DFT results

| Formula | Symmetry | Theory | Remark | Net magnetic moment [μB/atom] |
|---|---|---|---|---|
| Y₃MgSn₂ | P4₂/mmc | r²SCAN | the magnetic order is undecided | 0.05 |